{"compound": "amorphous In-Ga-Zn oxide (In:Ga:Zn = 1:4:1)", "system": "O atom (bonded to 2 Ga and 1 Zn; 2.97 Å from the defect) at an O vacancy (charge 0; the missing O was bonded to 1 In, 2 Ga and 1 Zn; nearest metals Ga at 1.5 Å, Zn at 1.8 Å, In at 2.3 Å, Ga at 2.8 Å and Zn at 3.1 Å)", "method": "HSE06 on r2SCAN geometries", "remark": "such values missed their lab check; a learned potential made the glass", "¹⁷O quadrupolar coupling constant C_Q [MHz]": 5.02}
{"compound": "amorphous In-Zn oxide (In:Zn = 1:5)", "system": "O atom (neighbours Zn at 1.94 Å (which has 3 O), Zn at 2.01 Å (4 O), Zn at 2.01 Å (5 O), Zn at 2.04 Å (4 O); 3.33 Å from the defect) at interstitial H (charge -1; as H on metal; nearest metals Zn at 1.7 Å, Zn at 1.7 Å, Zn at 2.6 Å, In at 2.6 Å and In at 3.3 Å)", "method": "r²SCAN", "remark": "such values missed their lab check; a learned potential made the glass; usually not the lowest form at this charge", "¹⁷O quadrupolar coupling constant C_Q [MHz]": 2.61, "EFG asymmetry parameter η": 0.52}
{"compound": "amorphous oxide of In and Ga in the atomic ratio 1:1", "system": "O atom (bonded to 2 In and 2 Ga at 1.93 to 2.39 Å), defect-free, quenched sample 6", "method": "LAK on r2SCAN geometries", "remark": "such values missed their lab check; a learned potential made the glass", "¹⁷O quadrupolar coupling constant C_Q [MHz]": -2.85}
{"compound": "amorphous In-Ga-Zn-O (In:Ga:Zn = 4:1:1)", "system": "O atom (bonded to 3 Ga; to 1 In and 3 Ga without the defect; 2.68 Å from the defect) at interstitial H (charge -1; as a hydroxyl; nearest metals In at 2.6 Å, In at 2.7 Å, In at 2.7 Å, In at 2.7 Å and In at 2.7 Å)", "method": "HSE06 on r2SCAN geometries", "remark": "such values missed their lab check; a learned potential made the glass; the structure isn't a minimum in HSE06; it may ionize in a larger cell; metals trap two of the electrons, and in HSE06 such forms are almost never as stable as charge +1", "¹⁷O quadrupolar coupling constant C_Q [MHz]": 4.41}
{"compound": "amorphous In-Zn oxide (In:Zn = 2:1)", "system": "O atom (bonded to 4 In; 2.04 Å from the defect) at an O vacancy (charge +2; the missing O was bonded to 3 In; nearest metals In at 1.9 Å, In at 2.2 Å, In at 2.5 Å, In at 3.0 Å and In at 3.2 Å)", "method": "LAK on r2SCAN geometries", "remark": "such values missed their lab check; a learned potential made the glass", "¹⁷O quadrupolar coupling constant C_Q [MHz]": 2.87}
{"compound": "amorphous In-Ga-Zn-O (In:Ga:Zn = 2:3:1)", "system": "O atom (bonded to 2 In and 1 Ga; 3.47 Å from the defect) at interstitial H (charge +1; as a hydroxyl; nearest metals Ga at 2.4 Å, In at 2.5 Å, Ga at 2.5 Å, Ga at 2.8 Å and Ga at 3.0 Å)", "method": "r²SCAN", "remark": "such values missed their lab check; a learned potential made the glass; includes a lasting rearrangement of the glass", "¹⁷O quadrupolar coupling constant C_Q [MHz]": 2.44, "EFG asymmetry parameter η": 0.48}
{"compound": "amorphous oxide of Ga and Zn in the atomic ratio 1:5", "system": "O atom (bonded to 4 Zn; 3.24 Å from the defect) at an O vacancy (charge +2; the missing O was bonded to 1 Ga and 3 Zn; nearest metals Zn at 2.2 Å, Zn at 2.4 Å, Zn at 2.8 Å, Ga at 2.9 Å and Ga at 3.1 Å)", "method": "HSE06 on r2SCAN geometries", "remark": "such values missed their lab check; a learned potential made the glass; includes a lasting rearrangement of the glass", "¹⁷O quadrupolar coupling constant C_Q [MHz]": 2.02}
{"compound": "amorphous oxide of In and Zn in the atomic ratio 1:2", "system": "O atom (bonded to 2 In and 2 Zn; 3.89 Å from the defect) at interstitial H (charge -1; as a hydroxyl; nearest metals Zn at 2.4 Å, Zn at 2.5 Å, Zn at 2.5 Å, Zn at 2.5 Å and In at 3.1 Å)", "method": "LAK on r2SCAN geometries", "remark": "such values missed their lab check; a learned potential made the glass; it may ionize in a larger cell; metals trap two of the electrons, and in HSE06 such forms are almost never as stable as charge +1; includes a lasting rearrangement of the glass", "¹⁷O quadrupolar coupling constant C_Q [MHz]": 3.70}